Computed values

formula	symmetry	theory	remark	magnetic moment [μ_B/atom]
beta-zirconium nitride chloride	-	PBE	-	0.00
F4 K2 O1 Te1	#63	r2SCAN+rVV10	-	0.00
K1 Ni1 O2	#63	r2SCAN+rVV10	the magnetic order is undecided	0.25
NbRu3C	Pm-3m	r2SCAN+rVV10	-	0.00
In1 Lu3 S6	#43	r2SCAN	-	0.00
KLaCo4P4	P4/mmm	PBEsol	-	0.00
OH2BrCl3	Cm	optB86b-vdW	-	0.00
Ru9 V2 W1	#160	r2SCAN	-	0.00
Fe1 Ga2 Se4	#112	r2SCAN+rVV10	-	0.00
rubidium tantalate	#63	r2SCAN	-	0.00
I2 Mn1 Ni1	#156	r2SCAN+rVV10	-	0.00
AcFeSi	P4/nmm	r2SCAN+rVV10	-	0.00